First-principles data

Formula  Functional  Remark  Si-C bond length within the adsorbate [Å]  Longest C-C bond length within the adsorbate [Å]
CH(SiCl2)CHCHCHCH ring adsorbed on Si/Ti-terminated Ti5Si3(0001)  rev-vdW-DF2  the program warned about an electronic state; some starts fell apart, so it may be short-lived  1.94  1.56